Computed values

Zr2Se (P6_3/mmc) by DFT-r2SCAN → total magnetic moment per atom 0.00 Bohr magnetons per atom
Pd2CaO4 (I4_1/a) by DFT-r2SCAN → total magnetic moment per atom 0.20 Bohr magnetons per atom
Sr2PbO4 (Cmce) by DFT-HSE06 → total magnetic moment per atom 0.00 Bohr magnetons per atom
PbSnS2 (P21/m) by r²SCAN+rVV10 → total magnetic moment per atom 0.00 Bohr magnetons per atom
Al2TeSe2 (Cc) by rev-vdW-DF2 → total magnetic moment per atom 0.00 Bohr magnetons per atom
SnNb (P2_13) by DFT-r2SCAN → total magnetic moment per atom 0.00 Bohr magnetons per atom
CrMnF5 (C2/c) by r²SCAN+U → total magnetic moment per atom 0.00 Bohr magnetons per atom
6H-Ta2SrBa3O9 by DFT-r2SCAN → total magnetic moment per atom 0.00 Bohr magnetons per atom
Tl2Ho5Sb2 (Cmce) by DFT-PBEsol (remark: 4f moments left out) → total magnetic moment per atom 0.00 Bohr magnetons per atom
Ta3O7F (Cmm2) by r²SCANh → total magnetic moment per atom 0.00 Bohr magnetons per atom
SrGeN (P4/nmm) by r²SCAN+rVV10 → total magnetic moment per atom 0.00 Bohr magnetons per atom
Sc4GeTe3 (I4/mmm) by DFT-r2SCAN → total magnetic moment per atom 0.00 Bohr magnetons per atom
Cu2ZnSiTeS3 (Cm) by r²SCAN+rVV10 → total magnetic moment per atom 0.00 Bohr magnetons per atom
CdBaK2P2 (Pmc2_1) by r²SCAN+rVV10 → total magnetic moment per atom 0.00 Bohr magnetons per atom
MAX-phase Ti2GeC by DFT-r2SCAN → total magnetic moment per atom 0.00 Bohr magnetons per atom
CoNa2GeO4 (Pmn2_1) by r²SCAN+U → total magnetic moment per atom 0.00 Bohr magnetons per atom
NiIrP (Pnma) by DFT-r2SCAN → total magnetic moment per atom 0.00 Bohr magnetons per atom
Ag3Hf (Pmmn) by DFT-r2SCAN → total magnetic moment per atom 0.00 Bohr magnetons per atom
RuBaB (P4/nmm) by DFT (LDA) → total magnetic moment per atom 0.00 Bohr magnetons per atom
NbSiO4 (I41/amd) by DFT-HSE06 → total magnetic moment per atom 0.00 Bohr magnetons per atom
alpha-MnS by DFT-r2SCAN → total magnetic moment per atom 0.00 Bohr magnetons per atom
Pt3Ce3Sb4 (I-43d) by DFT-r2SCAN → total magnetic moment per atom 0.00 Bohr magnetons per atom
CsCl-type BaS by DFT-r2SCAN → total magnetic moment per atom 0.00 Bohr magnetons per atom
Pd6Se (Pnma) by DFT-r2SCAN → total magnetic moment per atom 0.00 Bohr magnetons per atom
GaLiTeS (I2_12_12_1) by r²SCAN+rVV10 → total magnetic moment per atom 0.00 Bohr magnetons per atom
Al2CS (P-3m1) by r²SCAN+rVV10 → total magnetic moment per atom 0.00 Bohr magnetons per atom
Hf7CeO16 (P1) by r²SCAN+rVV10 → total magnetic moment per atom 0.00 Bohr magnetons per atom
V2InO5 (Cmcm) by DFT-r2SCAN (remark: the magnetic order is undecided) → total magnetic moment per atom 0.38 Bohr magnetons per atom
ZnAlSbTe (R3m) by DFT-r2SCAN → total magnetic moment per atom 0.00 Bohr magnetons per atom
Y2In (P63/mmc) by revTPSS → total magnetic moment per atom 0.00 Bohr magnetons per atom
BiZrMg (P4/nmm) by DFT-r2SCAN → total magnetic moment per atom 0.00 Bohr magnetons per atom
In2Y2Te (R-3m) by DFT-r2SCAN → total magnetic moment per atom 0.00 Bohr magnetons per atom